the aqueous cleavage of the Ga-P bond of Ga(OH)2(H2O)-PH2 (a cluster model of GaP) by OH⁻, 3 further explicit waters, etchant at 1 mol/L, hydrolysis by r²SCAN-D4/SMD//B3LYP-D4 (remark: this method missed its lab check; the metal has fewer neighbors than in many solids, so may react far more easily than its film; the metal may hold too few waters; ωB97M-V's barriers on metals are below measured ones) => largest free energy barrier at 25 °C measured from the reactants or any preceding minimum 87.4 kJ mol⁻¹, log10 of the pseudo-first-order Eyring rate constant per bond in s⁻¹ at 25 °C and 1 mol/L etchant -2.5
I in place of one Si atom 0.3 Å below the Si-terminated C49-TiSi2(021) surface, axes a < c < b, I relaxes off the site by rev-vdW-DF2 (remark: this method missed its lab check on pure metals; the real surface would probably be partly covered by its own adatoms) => substitution energy ΔE_sub (I source: HI gas minus 0.5 H2, Si sink: solid Si) -1.26 eV, E_seg (vs. equivalent site 5.1 Å deep, negative when this site is preferred) -4.22 eV
gas-phase dissociation HfCl2(NEtMe)⁻ → HfCl2 + NEtMe⁻ by ωB97M-V//ωB97X-D3(BJ) (remark: not checked against measurements) => 0 K dissociation energy 4.19 eV
bare Ru(0001) surface, reaction Hf(OtBu)4 → Hf(OtBu)3* + OtBu* (Hf(OtBu)4 = tetrakis(tert-butoxo)hafnium) at a full inhibitor layer of aniline (bound by aniline → C6H6N* + ½ H2; 1.9 per nm²), surface cell area 1.57 nm², p = 10 Pa by transition-state theory on rev-vdW-DF2//r²SCAN+rVV10 (remark: not checked against measurements; the product can fall back, so it assumes a further step that takes 1 s; with estimated vibrations) => log10 of the site-normalised net rate (s⁻¹) at 150 °C, parallel reactions not considered -10.7, log10 of the site-normalised net rate (s⁻¹) at 250 °C, parallel reactions not considered -12.0, log10 of the site-normalised net rate (s⁻¹) at 350 °C, parallel reactions not considered -12.9
(CH3)3SiCl* on an otherwise adsorbate-free Mo(110) facet, coverage 0.89 per nm², reacted: split into SiC3H9 (on Mo) and Cl (on Mo), 1 Si-Cl bond opened by rev-vdW-DF2 (remark: the same calculation in r2SCAN+rVV10 missed its lab check; other products may be lower) => reactive adsorption energy E_ads vs. gas-phase adsorbate (more negative = stronger binding) -2.35 eV
amorphous Ga-Zn-O with Ga:Zn = 5:1, O atom (bonded to 3 Ga; 3.53 Å from the defect) at interstitial H (charge -1; as a hydroxyl; nearest metals Zn at 2.4 Å, Ga at 2.4 Å, Ga at 2.9 Å, Ga at 3.1 Å and Ga at 3.6 Å) by HSE06 on r²SCAN geometries (remark: such values missed their lab check; a learned potential made the glass; metals trap two of the electrons, and in HSE06 such forms are almost never as stable as charge +1; includes a lasting rearrangement of the glass) => ¹⁷O NMR quadrupolar coupling parameter C_Q 5.84 MHz
polar o-Hf0.5Zr0.5O2 with 3.12% of the cations replaced by Si, zero stress, single Zr16Hf15SiO64 SQS cell, homogeneous polarization switching with polar and spacer layers interchanged by r2SCAN (remark: the same calculation in r2SCAN+rVV10 missed its lab check; another path to the same state is lower; real films switch at far lower fields) => intrinsic E_c from the steepest slope of the path (forward) 10.1 MV/cm, theoretical intrinsic coercivity from the steepest slope of the polarization-reversal path, backward 11.4 MV/cm
aqueous cleavage of the B-O bond of [B(OH)2(OOH)-OH]⁻ by H2O2 (keeping its O-O bond), dissociative route in 1 M etchant with 3 extra explicit solvent waters by LC-ωPBE-D3(BJ)/SMD//B3LYP-D4 (remark: this method missed its lab check; the change with temperature is unreliable) => log10 of the pseudo-first-order Eyring rate constant per bond in s⁻¹ at 80 °C and 1 mol/L etchant 0.3
oxygen vacancy in amorphous In–Ga–O (In:Ga = 2:1), number of atoms: 180, sample index: 4 by HSE06 (relaxed in HSE06) + transition-state theory with r²SCAN prefactors (remark: a learned potential made the glass; not checked against measurements) => base-10 logarithm of the defect diffusivity in cm²/s at 100 °C in the +2 charge state -20.7, base-10 logarithm of the defect diffusivity in cm²/s at 200 °C in the +2 charge state -16.5, base-10 logarithm of the defect diffusivity in cm²/s at 300 °C in the +2 charge state -13.8, base-10 logarithm of the defect diffusivity in cm²/s at 400 °C in the +2 charge state -11.9
H adatom on Ir(111) precovered with 3.9 CH3C per nm², 1.03 nm² surface supercell by r²SCAN+rVV10//rev-vdW-DF2 (remark: the same calculation in rev-vdW-DF2 missed its lab check on clean surfaces) => ΔE_form, H2(g) reference -0.57 eV, change in E_ads with respect to the pristine surface (positive = less strongly bound) 0.05 eV
clean (100) surface of TiN, reaction RuO4 → RuO3* + O* at a full inhibitor layer of benzotriazole (bound by benzotriazole → C6H4N3* + ½ H2; 5.0 per nm²), less one molecule per cell,, 1.78 nm² surface unit cell by rev-vdW-DF2//r²SCAN+rVV10 (remark: not checked against measurements; the top may be a constrained point on the way into the layer) => saddle-point energy relative to the isolated reactants 0.49 eV, ΔE_TS, inhibited minus uninhibited surface, each at its best site 6.11 eV
gaseous AlH2(NHtBu), name: (tert-butylamido)dihydridoaluminium by CCSD(T)//ωB97X-D3(BJ) (remark: not checked against measurements; the ion is at best metastable) => electron affinity E(optimized neutral) − E(optimized anion) -0.08 eV, E(neutral) − E(anion) at the anion's equilibrium geometry 0.60 eV
the gas-phase dissociation CaMe → Ca + CH3 by B2GP-PLYP-D3(BJ)//ωB97X-D3(BJ) (remark: not checked against measurements) => bond strength (BDE, 0 K) 1.36 eV
amorphous Al2O3 on monolayer MoS2, Al atom (bonded to 6 O at 1.83 to 1.97 Å; 5.9 Å into the amorphous Al2O3 from the interface) in a stack by r²SCAN ΔSCF on HSE06+D3(BJ) geometries (remark: atoms' shifts narrowly missed their lab check; one small model of the interface; the frozen core made Al's shifts 12% off in test molecules) => ΔE_B(Al 2p) referenced to the average line position inside the a-Al2O3 layer -0.35 eV
bare W(110) surface, reaction Mo(PhEt)2 → C16H19Mo* + H* (by C-H scission; Mo(PhEt)2 = bis(ethylbenzene)molybdenum) at a full inhibitor layer of 3-hexyne (bound by hexyne → C6H9* + ½ H2; 3.4 per nm²), 1.48 nm² surface unit cell by r²SCAN+rVV10 => net Bader charge of the reacting W atom at the TS 0.21 e, net Bader charge of the reacting C atom at the TS -0.21 e, net Bader charge of the reacting H atom at the TS -0.19 e
gas-phase dissociative electron attachment e⁻ + WF5(OEt) → WF4(OEt) + F⁻ by B2GP-PLYP-D3(BJ)//ωB97X-D3(BJ) (remark: not checked against measurements) => reaction threshold energy from thermochemistry at 0 K 1.68 eV
the reaction Al(iPr-amd)Cl* → AlCl* + iPr-amd* on Al/Co-terminated CoAl(110), iPr-amd: N,N'-diisopropylacetamidinate by harmonic transition-state theory on optB88-vdW//rev-vdW-DF2 (remark: the same calculation in rev-vdW-DF2 missed its lab check on barriers) => log₁₀(k_−1/s⁻¹), reverse step, per site with θ = 1 for each reacting adsorbate, T = 300 °C 9.9
antimony-doped SnO2 (space group P42/mnm) with 4.17% of the tin substituted (1.1×10²¹ dopant atoms/cm³), non-SOC calculation, ordered array of neutral impurities, host at its undoped r2SCAN lattice constants by TASK on r²SCAN geometries (remark: not checked against measurements) => band velocity at E_F normalised to the undoped value after correction for band folding by the dopant array 1.01, band-unfolding weight on the Fermi surface 90 %, fraction of the band's weight on antimony at the Fermi surface 9.7 %, band weight on replaced host atom (undoped, at FS) 2.3 %
alpha-quartz SiO2(0001) bearing 9.7 geminal silanol groups per square nanometer, C atom (bonded to 3 H and Ga; one of 3 alike) of intact adsorbed GaMe3, adsorbate coverage of 0.70 per nm² by r²SCAN ΔSCF on r²SCAN+rVV10 geometries (remark: not checked against measurements) => ΔE_B(C 1s) relative to gas-phase TMGa (C bound to 3 H and Ga) -0.86 eV, initial-state part of the C 1s shift (relative to C bonded to 3 H and Ga in gaseous GaMe3) -0.06 eV, final-state (screening) part of the C 1s shift (relative to C bonded to 3 H and Ga in gaseous GaMe3) -0.80 eV
the gas-phase reaction Ti(nPr)(NMe2)3 → Ti(NMe2)3 + nPr by ωB97M(2)//PBE0-D3(BJ) => bond dissociation enthalpy at 298 K 265.6 kJ mol⁻¹
amorphous In-Ga-Zn oxide (In:Ga:Zn = 3:2:1), In atom (bonded to 6 O; 2.44 Å from the defect) at an O vacancy (charge +2; the missing O was bonded to 2 In and 1 Ga; nearest metals In at 2.0 Å, In at 2.4 Å, Ga at 2.6 Å, Ga at 3.0 Å and Ga at 3.4 Å) by r2SCAN (remark: not checked against measurements; a learned potential made the glass; without the cell's charged background, about 0.2 eV higher per unit of positive charge; with the core hole its sign may differ) => In 1s XPS binding energy shift (initial-state approximation) referenced to the mean of all In sites in the defect-free film 0.03 eV, initial-state In 1s core-level shift (CLS) from the same atom's binding energy in the pristine structure 0.03 eV
cobalt monosilicide (No. 198), self-supporting film (orientation (110), thickness 1.24 nm), 24 atomic planes, top and bottom surfaces Si-terminated, each truncated 0.58 Å outside the adjacent Co/Si plane, at 300 K with current in the [001] direction, site-projected within atomic spheres by r2SCAN (remark: magnetic here, unlike the bulk, perhaps spuriously; functionals differ widely on its moments) => G_layer/G_total (ballistic, layer 13 from the top, Si) 0.3 %, G_layer/G_total (ballistic, layer 14 from the top, Co/Si) 6.9 %, G_layer/G_total (ballistic, layer 15 from the top, Co) 5.5 %, G_layer/G_total (ballistic, layer 16 from the top, Co) 5.6 %, G_layer/G_total (ballistic, layer 17 from the top, Co/Si) 5.1 %, G_layer/G_total (ballistic, layer 18 from the top, Si) 0.3 %
Σ29 (520)[001] symmetric tilt grain boundary in CsCl-type NiAl by RPBE (remark: not checked against measurements) => work of separation per unit area 2.66 J m-2
the aqueous equilibrium [Cr(H2O)6]³⁺ + C4H4O6²⁻ ⇌ [Cr(C4H4O6)(H2O)4]⁺ + 2 H2O, ligand, in any protonation state: L-tartrate by ωB97M-V/C-PCM//B3LYP-D4 with no outer waters (remark: the same calculation in ωB97M-V/SMD missed its lab check) => log K for binding at 25 °C 36.3
copper dialuminide (No. 140), self-supporting film (orientation (110), thickness 1.84 nm), 17 atomic layers, Al termination on both faces, as-cut d_12 = 1.35 Å to the subsurface Al layer, ordered O overlayer on the top face, coverage 4.9 atoms nm⁻² by r2SCAN => geometry-optimised interlayer separation (layers 1 and 2 from the top) 1.539 Å, geometry-optimised interlayer separation (layers 2 and 3 from the top) 0.754 Å, geometry-optimised interlayer separation (layers 3 and 4 from the top) 0.889 Å
a-Al2O3 with an areal fluorine density of 7.2×10¹⁴ cm⁻², reaction Al* + F* + HI(g) → AlI* + HF(g) at a top Al atom (originally bonded to 2 O and 2 F), surface unit cell of 1.11 nm² by HSE06-D3(BJ)//r²SCAN+rVV10 (remark: not checked against measurements; one patch of a glass that a learned potential made; the surface is metastable, as it has a lower form) => ΔE of ligand uptake 0.14 eV
amorphous In2O3, O atom (bonded to 4 In; 2.99 Å from the defect) at interstitial H (charge -1; as H on metal; nearest metals In at 1.9 Å, In at 2.0 Å, In at 2.8 Å, In at 2.8 Å and In at 3.3 Å) by r2SCAN (remark: such values missed their lab check; a learned potential made the glass; usually not the lowest form at this charge) => ¹⁷O NMR quadrupolar coupling parameter C_Q 1.25 MHz, asymmetry parameter of the nuclear quadrupole interaction 0.76
monolayer α-In2Se3, at -4% biaxial strain, in a form with sixfold metals and the middle anion centred (AbCaB), on the polar form's lattice by r2SCAN (remark: not checked against measurements) => energy relative to the polar phase -4.88 meV per 5-atom cell
the gas-phase ligand exchange Ni(tmeda)Cl2 + SiH2Cl2 → NiH(tmeda)Cl + SiHCl3, tmeda: tetramethylethylenediamine by transition-state theory with Eckart tunneling on ωB97M-V//ωB97X-D3(BJ) (remark: not checked against measurements) => log10 per-collision reaction probability (HPL, 100 °C) -12.1, log10 per-collision reaction probability (HPL, 200 °C) -10.9, log10 per-collision reaction probability (HPL, 300 °C) -10.2, log10 per-collision reaction probability (HPL, 400 °C) -9.7
gas-phase reaction SnCl3I → SnCl2I + Cl by CCSD(T)//PBE0-D3(BJ) => bond dissociation enthalpy at 298 K 338.8 kJ mol⁻¹
antiparallel bilayer SnS2 with AbC AcB stacking, layers pressed together at 4 GPa, registry given from bottom to top, anions as capital letters by optB86b-vdW (remark: not checked against measurements) => potential step ΔV (upper minus lower vacuum) 58.1 mV, wavenumber of the rigid-layer shear mode 34.5 cm-1, interlayer breathing mode frequency in the rigid-layer approximation 55.8 cm-1, change in average atomic-site electrostatic potential from the bottom layer to the top layer 58.0 mV
amorphous InGaZnO_x (In/Ga/Zn molar ratio 1/3/2), O atom (bonded to 2 Ga and 1 Zn; 3.22 Å from the defect) at interstitial H (charge -1; as a hydroxyl; nearest metals Ga at 2.4 Å, Zn at 2.7 Å, Ga at 2.9 Å, In at 3.1 Å and In at 3.2 Å) by LAK on r²SCAN geometries (remark: such values missed their lab check; a learned potential made the glass; metals trap two of the electrons, and in HSE06 such forms are almost never as stable as charge +1; includes a lasting rearrangement of the glass) => ¹⁷O NMR quadrupolar coupling parameter C_Q 5.44 MHz